Computed values

Within ωB97M-V//r2SCAN+rVV10 with a CCSD(T) cluster correction, the etch step (*O)2SiF(OH) + H2O(g) → (*O)SiF(OH)2 + *OH (H2O breaking the Si-O back bond) on α-quartz SiO2(0001) with a geminal silanol density of 9.7 × 10^14 OH/cm² (surface area of 1.44 nm² per cell) (remark: r2SCAN+rVV10 missed its lab check on barriers; a higher saddle may lie on the way) is found to have an intrinsic activation energy (relative to the adsorbed reactant) of 1.74 eV, an energy of the transition state relative to the isolated reactants of 1.22 eV and a barrier height for the reverse reaction of 1.22 eV.
The reaction F* + H* → HF(g) (recombinative desorption) at the two atoms of one dimer (Si-F and Si-H) on otherwise H-covered Si(001)-2×1 (2.36 nm² cell) was studied in HSE06-D3(BJ)//r2SCAN+rVV10 with a ωB97M-V cluster correction (remark: r2SCAN+rVV10 missed its lab check on barriers; the saddle may be that of another motion), where its energy barrier equals 2.98 eV, its reverse barrier height measured from the adsorbed product state equals -0.02 eV and its overall Ea (max. rise from any state to a later state, incl. desorption) equals 3.26 eV.